DFT results

Calculations on CHCHC adsorbed on the Rh(100) surface with RPBE//rev-vdW-DF2 (remark: the same calculation in rev-vdW-DF2 missed its lab check) yield a formation energy (against CH4(g) and H2(g)) of 4.06 eV.

Calculations on extra O atom at an interstitial site near the amorphous Al₂O₃/amorphous In₃GaZn₂O₈ interface (2.4 Å into the amorphous In3GaZn2O8 from interface 1, bonded to 2 Ga + 1 O at charge +2, bonded to 2 Ga + 1 Zn at charge -2, Fermi level at the VBM of amorphous In3GaZn2O8, against O2 molecules) with r²SCAN (remark: one site in one model; not converged with the cell's size; its depth differs with its charge; not checked against measurements) yield a formation energy (charge -2) of 2.31 eV.

With optB88-vdW//rev-vdW-DF2, we obtain for Al(CH₃)I adsorbed on Al-terminated D023-ZrAl₃(110) (remark: the same calculation in rev-vdW-DF2 missed its lab check; some starts fell apart, so it may be short-lived) a formation energy (against Al(s), CH4(g), HI(g) and H2(g)) of -1.76 eV.

With RPBE//rev-vdW-DF2, we obtain for CH₂CHCH adsorbed on the Al(CH₃)-precovered (4.0 nm⁻²), Al/Rh-terminated RhAl(110) surface (lateral cell area: 1.01 nm²) (remark: the same calculation in rev-vdW-DF2 missed its lab check on clean surfaces) a formation energy (against CH4(g) and H2(g)) of 4.59 eV and a change in adsorption energy from the clean surface (positive if weaker) of 0.29 eV.

Calculations on CHOH on the (111) face of iridium precovered by N,N′-dimethylacetamidinate at 2.5 per nm² (1.61 nm² cell, Me-amd: N,N'-dimethylacetamidinate) with RPBE//rev-vdW-DF2 (remark: the same calculation in rev-vdW-DF2 missed its lab check on clean surfaces) yield a formation energy (against CH4(g), H2O(g) and H2(g)) of 1.81 eV.

Calculations on interstitial oxygen near the interface between amorphous Al₂O₃ and bixbyite In₂O₃(001) (0.4 Å into the amorphous Al2O3 from interface 2, bonded to 2 Al + 1 In at charge +2, bonded to 4 Al at charge -2, Fermi level at the VBM of bixbyite In2O3, against O2 molecules) with HSE (remark: one site in one model; the defect moves or rebonds away from this site; a lower state of another sort isn't counted; not checked against measurements) yield a formation energy (charge +2) of -0.27 eV.

Calculations on an H interstitial near the Si₃N₄/GaN(11̄00) interface (0.0 Å into the GaN from interface 2, bonded to 1 N at charge +1, bonded to 1 Si at charge -1, Fermi level at the VBM of GaN, against H2 molecules) with HISS (remark: one site in one model; the defect moves or rebonds away from this site; the H stays a proton, with its electrons on the stack's own atoms; not checked against measurements) yield a formation energy (charge 0) of 1.33 eV.

Calculations on EtCp adsorbed on Al-terminated NiAl(100) with RPBE//rev-vdW-DF2 (remark: the same calculation in rev-vdW-DF2 missed its lab check) yield a formation energy (against CH4(g) and H2(g)) of 6.82 eV.

With r²SCAN+rVV10//rev-vdW-DF2, we obtain for SiH3 adsorbed on Ru/Si-terminated CsCl-type RuSi(110) precovered with 16.5 Ru per nm² (0.97 nm² cell) (remark: the same calculation in rev-vdW-DF2 missed its lab check on clean surfaces; may include the slab's own magnetism; the program warned about an electronic state) a formation energy (against SiH4(g) and H2(g)) of -2.51 eV and a change in adsorption energy from the clean surface (positive if weaker) of -1.06 eV.

Calculations on a Si vacancy near the interface of HfO₂/SiO₂ on (110)-oriented Si (4.4 Å into the Si from interface 4, the lower (110) face of Si against SiO2, at a site bonded to 4 Si, Fermi level at the VBM of Si, against Si) with HISS (remark: one site in one model; not checked against measurements) yield a formation energy (charge +2) of 4.32 eV, a formation energy (charge +1) of 3.99 eV, a formation energy (charge -1) of 5.26 eV and a formation energy (charge -2) of 6.77 eV.

Calculations on SiHCH₃ on Si-terminated HfSi(210) (b < c < a setting) with RPBE//rev-vdW-DF2 (remark: the same calculation in rev-vdW-DF2 missed its lab check) yield a formation energy (against CH4(g), SiH4(g) and H2(g)) of 0.08 eV.

With rev-vdW-DF2, we obtain for Cu(cyclo[CCHCHCHCH]) adsorbed on Al/Cu-terminated η2-CuAl(001) (axes b < c < a) (remark: this method missed its lab check) a formation energy (against Cu(s), CH4(g) and H2(g)) of 5.63 eV.

With HISS, we obtain for extra O atom at an interstitial site near the amorphous HfO₂/amorphous In₂O₃ interface (2.5 Å from interface 1 on the a-HfO₂ side, q = +2: 2 Hf + 1 O neighbours, q = -2: 3 Hf neighbours, E_F = E_VBM(a-In₂O₃), O₂ molecule as reference) (remark: one site in one model; not checked against measurements) a formation energy (charge +1) of -0.27 eV and a formation energy (charge 0) of 0.67 eV.

Calculations on CuH* on Al/Cu-terminated θ-CuAl₂(101) with optB88-vdW//rev-vdW-DF2 (remark: the same calculation in rev-vdW-DF2 missed its lab check) yield a formation energy (against Cu(s) and H2(g)) of -0.06 eV.

With r²SCAN, we obtain for SiO₂/GaN(11̄00) interface with a nearby nitrogen vacancy (0.5 Å into the GaN from interface 1, at a site bonded to 3 Ga + 1 Si, Fermi level at the VBM of GaN, against N2 molecules) (remark: one site in one model; includes a wider rearrangement of the stack; not checked against measurements) a formation energy (charge +2) of 0.86 eV and a formation energy (charge +1) of 1.68 eV.

Calculations on SiHI₂ at Si-terminated MoSi₂(112) (tetragonal polymorph) precovered by 2.4 (CH₃)₃CN per nm² (lateral cell area: 1.65 nm²) with RPBE//rev-vdW-DF2 (remark: the same calculation in rev-vdW-DF2 missed its lab check on clean surfaces) yield a formation energy (against HI(g), SiH4(g) and H2(g)) of -0.43 eV.

Calculations on Al(C2H5)3Cl adsorbed on Al/Ru-terminated RuAl(110) with r²SCAN+rVV10//rev-vdW-DF2 (remark: the same calculation in rev-vdW-DF2 missed its lab check; a bond is so stretched that an adsorbate may be little more than its pieces; some starts fell apart, so it may be short-lived; the slab's lower magnetic state isn't used) yield a formation energy (against Al(s), CH4(g), HCl(g) and H2(g)) of 1.61 eV.

With HSE, we obtain for vacant O site near the boundary between non-crystalline HfO₂ and non-crystalline Al₂O₃ (1.9 Å deep in amorphous HfO₂ measured from interface 1, site bonded to 3 Hf atoms, Fermi level at its own VBM, O₂ molecules as reservoir) (remark: one site in one model; the defect moves or rebonds away from this site; a lower structure may be missing; not checked against measurements) a formation energy (charge +2) of -3.01 eV.

With optB88-vdW//rev-vdW-DF2, we obtain for the Mo adatom on O/Mo(321) at a precoverage of 16.2 O per nm² (lateral cell area: 1.11 nm²) (remark: the same calculation in rev-vdW-DF2 missed its lab check on clean surfaces) a formation energy (against Mo(s)) of 1.06 eV and a change in adsorption energy from the clean surface (positive if weaker) of 0.56 eV.

Calculations on Hf(CpH)Cp adsorbed on Hf/N-terminated HfN(100) with r²SCAN+rVV10//rev-vdW-DF2 (remark: the same calculation in rev-vdW-DF2 missed its lab check) yield a formation energy (against Hf(s), CH4(g) and H2(g)) of 10.10 eV.

With HSE, we obtain for a Ga vacancy near the interface of SiO2 on the polar faces of Al0.25Ga0.75N (3.9 Å into the Al0.25Ga0.75N from interface 2, the N face, (000-1), of Al0.25Ga0.75N against SiO2, at a site bonded to 4 N, Fermi level at the VBM of Al0.25Ga0.75N, against α-Ga) (remark: one site in one model; not converged with the cell's size; an unsure charge correction; a hybrid's energy for a metal is a doubtful reference; not checked against measurements) a formation energy (charge -2) of 10.95 eV and a formation energy (charge -3) of 13.16 eV.

With HSE, we obtain for extra O atom at an interstitial site near the amorphous ZrO₂/amorphous Al₂O₃ interface (on the a-ZrO₂ side, 3.2 Å from interface 2, bonds: 2 O at charge +2, 3 Zr at charge -2, Fermi level at the valence band maximum of a-ZrO₂, chemical potential from O₂ molecules) (remark: one site in one model; its depth differs with its charge; not checked against measurements) a formation energy (charge +2) of -1.53 eV.

Calculations on V_Si near the interface of SiO₂ on a strain-relaxed Si₀.₂₅Ge₀.₇₅(001) substrate (2.4 Å deep on the Si₀.₂₅Ge₀.₇₅ side of interface 1, 2 Ge + 2 Si nearest neighbours, E_F = E_VBM(Si₀.₂₅Ge₀.₇₅), referenced to elemental Si) with r²SCAN (remark: one site in one model; not checked against measurements) yield a formation energy (charge 0) of 2.99 eV.

Calculations on interstitial H near the interface of amorphous HfO2 on monolayer WS2 (4.3 Å into the amorphous HfO2 from interface 1, bonded to 1 Hf + 1 O at charge +1, bonded to 2 Hf at charge -1, Fermi level at the VBM of monolayer WS2, against H2 molecules) with r²SCAN+rVV10 (remark: one site in one model; its depth differs with its charge; not checked against measurements) yield a formation energy (charge -1) of 2.66 eV.

With HSE, we obtain for interstitial hydrogen near the interface of SiO₂ with Si₀.₇₅Ge₀.₂₅(001) pseudomorphically strained to Si (0.6 Å into the amorphous SiO2 from interface 1, bonded to 1 Si at charge +1, bonded to 1 Si at charge -1, Fermi level at the VBM of Si0.75Ge0.25, against H2 molecules) (remark: one site in one model; includes a wider rearrangement of the stack; its rebonding leaves an atom further out short of a bond; not checked against measurements) a formation energy (charge 0) of 0.32 eV and a formation energy (charge -1) of 1.28 eV.

With optB88-vdW//rev-vdW-DF2, we obtain for H* on Si-terminated NiSi₂(111) pre-covered with 2.6 Si nm⁻² (lateral cell area: 1.15 nm²) (remark: the same calculation in rev-vdW-DF2 missed its lab check on clean surfaces) a formation energy (against H2(g)) of -0.38 eV and a change in adsorption energy from the clean surface (positive if weaker) of -0.08 eV.

Calculations on an In vacancy near the Al₂O₃/cation-terminated In₀.₅Ga₀.₅As(001) interface (0.3 Å into the In0.5Ga0.5As from interface 2, the lower cation-terminated (001) face of In0.5Ga0.5As against Al2O3, at a site bonded to 2 As + 3 O, Fermi level at the VBM of In0.5Ga0.5As, against tetragonal In) with HSE (remark: one site in one model; the defect moves or rebonds away from this site; includes a wider rearrangement of the stack; not converged with the cell's size; a hybrid's energy for a metal is a doubtful reference; not checked against measurements) yield a formation energy (charge +1) of 2.12 eV.

With HSE, we obtain for interstitial fluorine in amorphous indium gallium oxide (In:Ga = 2:1) (site where it relaxes to a fluoride ion in the -1 charge state, F coordinated to Ga (1.98 Å) and In (2.26 Å), Fermi level at the CBM, relative to ½F₂) (remark: a learned potential made the glass; not checked against measurements; one site in one model) a formation energy (charge -1) of -2.89 eV.

With optB88-vdW//rev-vdW-DF2, we obtain for SiN(CH₃)₂/ScSi(010) (Sc/Si-terminated, axis convention c < a < b) (remark: the same calculation in rev-vdW-DF2 missed its lab check) a formation energy (against CH4(g), NH3(g), SiH4(g) and H2(g)) of 0.49 eV.

Calculations on SiH₂CH₃(ads) on TaSi₂(101̄2) (Si-term., 7.9 CH₃/nm² preadsorbed) (lateral cell area: 1.53 nm²) with optB88-vdW//rev-vdW-DF2 (remark: the same calculation in rev-vdW-DF2 missed its lab check on clean surfaces; the surface itself rearranges; the layer rearranges into a higher form than its reference, and a lower one may exist; an adsorbed state may be short-lived; the layer has a lower arrangement that the search missed) yield a formation energy (against CH4(g), SiH4(g) and H2(g)) of 0.33 eV and a change in adsorption energy from the clean surface (positive if weaker) of 0.95 eV.

With r²SCAN+rVV10//rev-vdW-DF2, we obtain for cyclo[CCCHCHCHCH] adsorbed on Si/Ti-terminated C54-TiSi2(131) (axes a < b < c) (remark: the same calculation in rev-vdW-DF2 missed its lab check) a formation energy (against CH4(g) and H2(g)) of 6.59 eV.

Calculations on NH₂NH on Ru(101̄5) with 0.6 p-cymene nm⁻² preadsorbed (1.69 nm² cell, cymene: p-cymene) with rev-vdW-DF2 (remark: this method missed its lab check on clean surfaces; the search may have missed a lower arrangement of the layer) yield a formation energy (against NH3(g) and H2(g)) of 0.27 eV.